Calculated properties

FeTi2S2Se2 [C2/m] by PET-OMat-S (machine-learned potential) => bulk modulus 87 GPa
ordered WS₁.₅Se₀.₅ [Cm], atomically thin sheet, 1 layer by r2SCAN (remark: doubtful) => ionization energy 5.5 eV